DFT results

Calculations on a C atom (in C2H7OSi; bonded to 3 H and Si; one of 2 alike) of the adsorbed product of the step O-SiMe2(NMe2)* + H2O → O-SiMe2(OH)* + HNMe2 (earlier: SiMe2(NMe2)2 binds at O-H and loses NMe2 as HNMe2) on hydroxylated m-HfO2(-111) with terminal and bridging OH coverages of 2.3 and 2.3 nm⁻² (surface coverage 0.76 nm⁻²) with r2SCAN ΔSCF on r2SCAN+rVV10 geometries (remark: not checked against measurements; the product may have lower forms) yield a ΔEb(C 1s) vs. C bound to 3 H and one Si in gaseous (CH3)2Si[N(CH3)2]2 of -0.27 eV, an initial-state component of the C 1s chemical shift with respect to C with one Si and 3 H neighbours in bis(dimethylamino)dimethylsilane vapour of 0.71 eV and a final-state (FS) component of the C 1s core-electron binding energy shift from C coordinated by 3 H and one Si in gas-phase bis(dimethylamino)dimethylsilane (BDMADMS) of -0.98 eV.
Calculations on the reaction MoO2Cl2 → MoO2Cl* + Cl* (dissociative adsorption) on bare Cu(100) (1.01 nm² cell) with r2SCAN+rVV10 (remark: not checked against measurements) yield an adsorption energy of the reactant before it reacts (negative values mean binding) of -2.10 eV, an E_rxn (product vs. separated reactants) of -2.18 eV and an energy of the product at the best site found, relative to the separated reactants of -2.49 eV.
With rev-vdW-DF2, we obtain for the reaction Ru(Me-amd)* + O* → Ru(CH3NC(CH3)NCH2)* + OH* on Ru(10-11) (Me-amd: N,N'-dimethylacetamidinate) (remark: this method puts whole depositions too far uphill) a reaction energy at infinite separation of the adsorbed species of 0.26 eV.
Calculations on an N atom (in C12H34HfN4; bonded to H, 2 C and Hf; donating an H bond to O; N-C 1.48 Å, N-Hf 2.30 Å) of reacted Hf(NEtMe)4 (turned into C12H34HfN4 (with H2 from the slab, on O)) on OH-terminated α-cristobalite SiO2(101) bearing 4.9 single Si–OH groups per square nanometer (surface coverage 0.61 nm⁻²) with PBEsol ΔSCF on r2SCAN+rVV10 geometries (remark: its lab check passed, but had no case like this; other products may be lower) yield a N 1s core-electron binding energy (CEBE) from the adsorbate-free substrate's vacuum level on a scale anchored to one measured line of 405.11 eV.
With r2SCAN+rVV10, we obtain for the RuO2(110)-supported Ru_2 cluster (bare support) (before reaction with the surface) (remark: this method missed its lab check; rests on an intact structure that is metastable against reacting with the surface; the slab's magnetism may be an artefact) an energy of the heaped or upright form less the flat-lying form of 2.02 eV.
With r2SCAN, we obtain for Li_Zn at the (0001) I1 stacking fault in ZnO (zinc oxide) in P63mc, no. 186 (charge state -1) a QTAIM charge of Li in the site adjacent to the fault plane of 0.90 e, a dNN(Li), site closest to fault plane of 1.975 Å, a Bader charge on Li in the bulk-like region far from the fault of 0.89 e and a nearest-neighbor distance of Li far from the fault of 1.974 Å.
Calculations on SiMe3(NEt2) adsorbed on bare β-Mo2N(001) (intact molecule, surface coverage 0.69 nm^-2) with r2SCAN+rVV10 (remark: this method missed its lab check; the surface is metastable, as it has a lower form) yield an adsorption energy (negative if bound) of -1.39 eV.
Calculations on HCl(ads) on TiSi2(021) (C49 structure, Si termination, a < c < b) with detailed balance with unit sticking on r2SCAN+rVV10//rev-vdW-DF2 (remark: the same calculation in rev-vdW-DF2 missed its lab check on binding energies) yield a log10 of the thermal desorption rate constant k_des in s⁻¹ at 200 °C of 11.9, a log10 of the thermal desorption rate constant k_des in s⁻¹ at 300 °C of 12.2 and a log10 of the thermal desorption rate constant k_des in s⁻¹ at 400 °C of 12.5.
With LC-ωPBE-D3(BJ)/SMD//B3LYP-D4, we obtain for the aqueous cleavage of the Si-O bond of Si-OH at a corner of the cage Si4O6, whose other corners bear H (a cluster model of SiO2) by HF2⁻ (3 further explicit waters, etchant at 1 mol/L, associative path) (remark: this method missed its lab check) a Gibbs free energy of the reactant complex relative to the separated reactants at 25 °C of 18.6 kJ mol⁻¹, a Gibbs energy of activation for TS1 measured from the separated reactants (Si-F formation and H transfer, 25 °C) of 41.3 kJ mol⁻¹, a Gibbs energy change from the separated reactants to the first intermediate (adduct) at 25 °C of 10.4 kJ mol⁻¹, a ΔG‡ of TS2 (Si–O bond making with H transfer, 25 °C) measured from the separated reactants of 26.6 kJ mol⁻¹, a G(INT2, adduct) − G(separated reactants) at 25 °C of 8.5 kJ mol⁻¹ and a relative Gibbs energy of TS3 (Si-O scission and H transfer, 25 °C, separated reactants = 0) of 26.9 kJ mol⁻¹.
With LC-ωPBE-D3(BJ)/SMD//B3LYP-D4 with no outer waters, we obtain for the aqueous conversion of [CeCl(H2O)7]²⁺ (dodecahedral, doublet) to [CeCl(H2O)8]²⁺ (capped square antiprismatic, doublet) (balanced with H2O(l)) (remark: not checked against measurements) a standard-state Gibbs free energy change (25 °C) of 3.0 kJ mol⁻¹.
With transition-state theory on rev-vdW-DF2//r2SCAN+rVV10, we obtain for the reaction CF3C2H4SH → C3H4F3S* + H* (by S-H scission, with the H going to the surface's N) on clean TiN(100) (A = 1.16 nm², P = 10 Pa) (remark: this method missed its lab check on sticking probabilities; with estimated vibrations) a log10 of the rate constant from the adsorbed state in s⁻¹ at 250 °C of 12.4.
Calculations on the reaction Cl* + H* → HCl(g) (recombinative desorption) at the two atoms of one dimer (Si-Cl and Si-H) on H-terminated Si(001)-(2×1) apart from the reaction site, with one subsurface As atom directly below the reaction site (2.36 nm² surface cell) with transition-state theory on RPBE//r2SCAN+rVV10 (remark: r2SCAN+rVV10 missed its lab check on barriers) yield a log10(k/s⁻¹) at 400 °C of -0.2, a log10(k/s⁻¹) at 600 °C of 3.0, a log10(k/s⁻¹) at 800 °C of 5.0 and a log10(k/s⁻¹) at 1000 °C of 6.4.
Calculations on the gas-phase abstraction Ru(dmbd)(CO)3 + H → Ru(CH3C(CH2)C(CH2)CH2)(CO)3 + H2 (dmbd: 2,3-dimethylbutadiene) with r2SCAN-D4//ωB97X-D3(BJ) (remark: the same calculation in ωB97M-V missed its lab check on activation energies) yield an activation enthalpy at 298 K relative to the separated reactants on the doublet surface of 2.3 kJ mol⁻¹.
Calculations on an O atom (bonded to 3 Ga; 2.56 Å from the defect) at interstitial H (charge -1; as a hydroxyl; nearest metals Ga at 2.3 Å, Ga at 2.5 Å, In at 2.7 Å, Ga at 2.9 Å and In at 3.1 Å) in amorphous InGaO_x (In/Ga = 1/2) with LAK on r2SCAN geometries (remark: such values missed their lab check; a learned potential made the glass; metals trap two of the electrons, and in HSE06 such forms are almost never as stable as charge +1) yield a ¹⁷O C_Q of 4.31 MHz.
Calculations on the substitution step from [B(OH)3] + C2H4O2 to [B(C2H3O2)(OH)2] + H2O in water (ligand, in any protonation state: acetate) with PBE0-D3(BJ)/SMD//B3LYP-D4 with no outer waters (remark: not checked against measurements, and ωB97M-V/SMD's mean absolute error on binding constants is 8.1 log units) yield a common logarithm of the reaction equilibrium constant at 25 °C of -5.3.
Calculations on cleavage of the SiFBrI–Cl bond in gas-phase SiFClBrI with CCSD(T)//ωB97X-D3(BJ) (remark: not checked against measurements) yield a bond cleavage energy at 0 K of 4.61 eV.